DFT results

Compound & Symmetry & System & Functional & Calculated band gap [eV] \\
\hline
LaYCd$_{6}$ & P4/nmm & 2:2 superlattice & HSE06 & 0.00 \\